Computed values

According to RPBE, the (111) fcc Al / (110) C11b MoSi2 heterojunction (listed from the bottom up, matched at 7:3 surface cells, strained by up to 2.5%, each crystal's close-packed rows turned from the last one's by 19°) (remark: the same calculation in r2SCAN missed its lab check; an idealized interface) has a work of adhesion between lower aluminum and upper MoSi2 of 1.99 J/m². According to RPBE, the fcc Rh(111) / 7 atomic planes of bcc W(110) / fcc Rh(111) junction (listed from the bottom up, matched at 6:5:6 surface cells, strained by up to 2.6%, each crystal's close-packed rows turned from the last one's by 19° then 19°, the two leads twinned) (remark: the same calculation in r2SCAN missed its lab check; an idealized interface) has an interfacial adhesion energy between the W and the upper Rh of 4.49 J/m². At the r²SCAN+rVV10 level, the Si-terminated fluorite CoSi2(111) / one sheet of graphene / Si-terminated fluorite CoSi2(111) junction (listed from the bottom up, matched at 3:7:3 surface cells, each crystal's close-packed rows turned from the last one's by 11° then 11°, the two leads aligned, taking the sheet's zigzag rows) (remark: the same calculation in r2SCAN missed its lab check; an idealized interface) shows a work of adhesion (between the graphene and the upper CoSi2) of 0.40 J/m². At the PBEsol level, the bcc Mo(110)/CsCl-type RhAl(110) interface (listed from the bottom up, matched at 4:2 surface cells, strained by up to 2.9%, close-packed rows parallel) (remark: the same calculation in r2SCAN missed its lab check; an idealized interface) shows a work of adhesion between lower molybdenum and upper RhAl of 4.68 J/m². According to r2SCAN, the CsCl-type IrAl(110) / 4 atomic planes of bcc Ta(110) / CsCl-type IrAl(110) junction (listed from the bottom up, matched at 4:6:4 surface cells, strained by up to 3.1%, each crystal's close-packed rows turned from the last one's by 16° then 16°) (remark: this method missed its lab check; an idealized interface) has an interfacial work of adhesion between Ta and the overlying IrAl of 4.27 J/m². At the r2SCAN level, the contact between (111)-oriented fcc Al and (010)-oriented MnP-type NiSi (listed from the bottom up, matched at 4:1 surface cells, strained by up to 2.2%, each crystal's close-packed rows turned from the last one's by 14°) (remark: this method missed its lab check; an idealized interface) shows a work of adhesion between lower aluminum and upper NiSi of 2.56 J/m². At the r2SCAN level, the bcc Mo(110) / AlNi-terminated Cmmm Ni5Al3(001) junction (listed from the bottom up, matched at 14:4 surface cells, strained by up to 2.4%, close-packed rows parallel) (remark: this method missed its lab check; an idealized interface; it has moments that may be an artifact) shows a work of adhesion between lower molybdenum and upper Ni5Al3 of 4.23 J/m². At the RPBE level, the heterophase boundary joining fcc Cu(111) to C40-structured NbSi2(0001) (listed from the bottom up, matched at 4:1 surface cells, strained by up to 2.7%, each crystal's close-packed rows turned from the last one's by 28°) (remark: the same calculation in r2SCAN missed its lab check; an idealized interface) shows a work of adhesion between lower copper and upper NbSi2 of 2.56 J/m². According to PBEsol, the hcp Ru(0001)/MnP-type NiSi(010) interface (listed from the bottom up, matched at 13:3 surface cells, strained by up to 2.8%, each crystal's close-packed rows turned from the last one's by 3°) (remark: the same calculation in r2SCAN missed its lab check; an idealized interface; a lower structure may exist) has a work of adhesion between lower ruthenium and upper NiSi of 4.57 J/m². According to r2SCAN, the contact between (111)-oriented fcc Al and (110)-oriented CsCl-type RhAl (listed from the bottom up, matched at 13:7 surface cells, strained by up to 1.3%, close-packed rows parallel) (remark: this method missed its lab check; an idealized interface) has a work of adhesion between lower aluminum and upper RhAl of 2.75 J/m². According to r2SCAN, the CsCl-type IrAl(110) / Si-terminated fluorite NiSi2(111) junction (listed from the bottom up, strained by up to 1.6%, each crystal's close-packed rows turned from the last one's by 9°) (remark: this method missed its lab check; an idealized interface) has a NiSi2-on-IrAl work of adhesion of 2.28 J/m². At the r2SCAN level, the fcc Cu(111) / D022 Al3Ti(112) junction (listed from the bottom up, matched at 15:3 surface cells, strained by up to 2.2%, each crystal's close-packed rows turned from the last one's by 11°) (remark: this method missed its lab check; an idealized interface; it has moments that may be an artifact) shows a work of adhesion between lower copper and upper Al3Ti of 2.78 J/m². At the r²SCAN+rVV10 level, the bcc W(110) / one sheet of h-BN / bcc W(110) junction (listed from the bottom up, matched at 7:9:7 surface cells, strained by up to 1.6%, each crystal's close-packed rows turned from the last one's by 6° then 6°, taking the sheet's zigzag rows) (remark: the same calculation in r2SCAN missed its lab check; an idealized interface; a layer is distorted or partly rebuilt) shows a work of adhesion (between the h-BN and the upper W) of 1.47 J/m². According to PBEsol, the coincidence interface of RuAl(110) with Ti-terminated TiN(111) (matched at 13:21 surface cells, rotated by 11.3°, TiN strained by 1.7% and -1.2%) (remark: the same calculation in r2SCAN missed its lab check; an idealized interface) has a W_ad of 4.80 J/m². At the PBEsol level, the bcc W(110) / D023 Al3Zr(114) junction (listed from the bottom up, matched at 16:2 surface cells, strained by up to 1.6%, each crystal's close-packed rows turned from the last one's by 15°) (remark: the same calculation in r2SCAN missed its lab check; an idealized interface) shows a work of adhesion between lower tungsten and upper Al3Zr of 3.94 J/m². At the PBEsol level, the hcp Ru(0001) / 4 atomic planes of fcc Rh(111) / hcp Ru(0001) junction (listed from the bottom up, strained by up to 0.4%, close-packed rows parallel) (remark: the same calculation in r2SCAN missed its lab check; an idealized interface) shows an interfacial adhesion energy between the Rh and the upper Ru of 5.50 J/m².